Simulation summary

Formula & Case & Theory & Theoretical E$_{g}$^dir [eV] \\
\hline
ordered Sb$_{2}$Se$_{2.5}$S$_{0.5}$ & atomically thin sheet, uniaxial strain ε$_{yy}$ = -0.8%, y in-plane and ⊥ shortest lattice vector & PBE0@PBE & 2.254 \\